- CaO3 [Aea2]: ωB97X computed band gap 10.11 eV
- Y$_{2}$LaO$_{4}$I [P4/mmm, tetragonal], on the lattice of LaSb2O4I: r2SCAN meta-GGA mean nearest-neighbor separation 2.385 angstrom, average distance from the Y site to its 4 nearest neighbors 2.157 angstrom
- ordered Sn$_{0.5}$Ge$_{0.5}$ [Pmna, orthorhombic]: DFT (PBEsol) average DOS within approximately ±0.4 eV of the Fermi level 0.129 states/eV per atom
- Ag$_{2}$SCl$_{6}$ [C2/m, monoclinic]: r²SCAN+rVV10 electron effective mass m* 0.81 m_e
- AgK$_{3}$Rb$_{2}$O$_{2}$Te [Pmm2, orthorhombic], +3% biaxial strain in the (100) plane: DD-RSH-CAM computed band gap 3.63 eV
- BeGeP$_{2}$ [I$\bar{4}$2d, tetragonal]: PET-OMat-S (machine-learned potential) lowest zone-centre optic mode frequency (negative when imaginary) 135.7 cm^-1, isotropic average of the lattice thermal conductivity tensor at 300 K 58.38 W/mK, lattice thermal conductivity κ$_{⊥}$ (normal to c) at 300 K 59.21 W/mK, c-axis component of the lattice thermal conductivity tensor at 300 K 56.71 W/mK, average lattice thermal conductivity of the isotopically pure crystal at 300 K 69.11 W/mK
- Hf$_{4}$C$_{2}$AsTe [P$\bar{6}$m2, hexagonal]: r²SCAN+D3(BJ) average DOS within approximately ±0.2 eV of the Fermi level 0.276 states/eV per atom
- InYTe$_{2}$ (indium yttrium telluride) [R3m, rhombohedral]: DFT (PBEsol) bulk modulus K 32 GPa
- trigonal HfZrTiS6 [P3m1], uniaxially strained by +1.5% along [11-20]: rVV10 lattice parameter along the a axis 3.622 angstrom, lattice constant c 17.32 angstrom, D$_{calc}$ 4.267 g/cc, strain averaged over the two transverse directions -0.250 %
- ordered InGa$_{0.5}$Al$_{0.5}$O$_{3}$ [P$\bar{6}$m2, hexagonal]: PET-OMAD-S (machine-learned potential) (remark: without LO-TO splitting) maximum zone-center phonon frequency (no LO-TO splitting) 708 cm^-1
- RhIr$_{2}$Al$_{3}$ intermetallic [P4/mmm, tetragonal]: r2SCAN meta-GGA phonon-limited basal-plane resistivity at 300 K 5.274 μΩ·cm, 300 K lattice-scattering resistivity along c 4.947 μΩ·cm, electron-phonon coupling strength λ 0.140, electron mean free path (EMFP) at 300 K 75.08 nm
- CoSc$_{2}$ intermetallic [I4/mcm, tetragonal]: DFT (PBEsol) (remark: without LO-TO splitting) maximum zone-center phonon frequency (no LO-TO splitting) 253 cm^-1